Calculated properties

| Formula | Symmetry | Functional | Result |
|---|---|---|---|
| orthorhombic half-doped lanthanum strontium manganite | Imm2 | r2SCAN+U | states at the Fermi level per eV per atom of its element (Sr 4d) 0.003; states at the Fermi level per eV per atom of its element (La 5d) 0.005; states at the Fermi level per eV per atom of its element (La 4f) 0.001; states at the Fermi level per eV per atom of its element (Mn 3d) 0.30; states at the Fermi level per eV per atom of its element (O 2p) 0.062 |
| Nb6CuGa | Pm-3 | DFT (r2SCAN) | states at the Fermi level per eV per atom of its element (Nb 4d) 1.39; states at the Fermi level per eV per atom of its element (Cu 3d) 0.35; states at the Fermi level per eV per atom of its element (Ga 4s) 0.039; states at the Fermi level per eV per atom of its element (Ga 4p) 0.38 |
| orthorhombic Sr₄In₃Ge | Pmm2 | DFT (r2SCAN) | states at the Fermi level per eV per atom of its element (Sr 4d) 0.21; states at the Fermi level per eV per atom of its element (In 5s) 0.011; states at the Fermi level per eV per atom of its element (In 5p) 0.35; states at the Fermi level per eV per atom of its element (Ge 4s) 0.001; states at the Fermi level per eV per atom of its element (Ge 4p) 0.16 |
| PdPt12Cu3 | P4/mmm | DFT (r2SCAN) | states at the Fermi level per eV per atom of its element (Pd 4d) 0.82; states at the Fermi level per eV per atom of its element (Pt 5d) 0.85; states at the Fermi level per eV per atom of its element (Cu 3d) 0.26 |
| trigonal CaSc₂S₃ | P-3m1 | DFT (r2SCAN) | states at the Fermi level per eV per atom of its element (Ca 3d) 0.089; states at the Fermi level per eV per atom of its element (Sc 3d) 0.84; states at the Fermi level per eV per atom of its element (S 3p) 0.031 |
| YRu2Ge3 | Cmcm | DFT (r2SCAN) | states at the Fermi level per eV per atom of its element (Y 4d) 0.35; states at the Fermi level per eV per atom of its element (Ru 4d) 0.38; states at the Fermi level per eV per atom of its element (Ge 4s) 0.037; states at the Fermi level per eV per atom of its element (Ge 4p) 0.24 |
| V13W3 | Amm2 | DFT (r2SCAN) | states at the Fermi level per eV per atom of its element (V 3d) 1.38; states at the Fermi level per eV per atom of its element (W 5d) 0.60 |
| ErPtGe | Pnma | DFT (r2SCAN) | states at the Fermi level per eV per atom of its element (Er 5d) 0.44; states at the Fermi level per eV per atom of its element (Pt 5d) 0.22; states at the Fermi level per eV per atom of its element (Ge 4s) 0.024; states at the Fermi level per eV per atom of its element (Ge 4p) 0.34 |
| monoclinic Mn₂GaN | C2/m | DFT (r2SCAN) | states at the Fermi level per eV per atom of its element (Mn 3d) 0.53; states at the Fermi level per eV per atom of its element (Ga 4s) 0.11; states at the Fermi level per eV per atom of its element (Ga 4p) 0.21; states at the Fermi level per eV per atom of its element (N 2p) 0.18 |
| tetragonal Sc₂IrAl₈ | P4/mmm | DFT (r2SCAN) | states at the Fermi level per eV per atom of its element (Sc 3d) 0.50; states at the Fermi level per eV per atom of its element (Ir 5d) 0.28; states at the Fermi level per eV per atom of its element (Al 3p) 0.20 |
| LaPd4CuZn2 | R-3m | DFT (r2SCAN) | states at the Fermi level per eV per atom of its element (La 5d) 0.98; states at the Fermi level per eV per atom of its element (La 4f) 0.097; states at the Fermi level per eV per atom of its element (Pd 4d) 0.16; states at the Fermi level per eV per atom of its element (Cu 3d) 0.13; states at the Fermi level per eV per atom of its element (Zn 3d) 0.009 |
| Y2Sc | R3m | DFT (r2SCAN) | states at the Fermi level per eV per atom of its element (Y 4d) 0.71; states at the Fermi level per eV per atom of its element (Sc 3d) 0.74 |